Simulation summary

[GGA-PBEsol] YSc2Ga3N6 [C2/m], neutral Ga vacancy (site 1 of 2), 36-atom cell, from the pure elements (remark: doubtful): formation energy E_f = 5.58 eV
[MS-B86bl] Sc2Ga2Al [P4/mbm, #127], point defect V_Ga^0, 30-atom cell, from the pure elements (remark: doubtful: it includes the strain energy of another functional's geometry): formation energy E_f = 1.69 eV
[SCAN] BaPtAl6 [P4/mmm], neutral Al vacancy (9-fold site), 32-atom cell, from the pure elements (remark: doubtful: it includes the strain energy of another functional's geometry): formation energy E_f = 2.24 eV
[PET-OMat-S (machine-learned potential)] Sr2AuGa4Ge3 [P-4m2, #115], point defect Sr_i^0, 40-atom cell, from the pure elements: formation energy E_f = 1.71 eV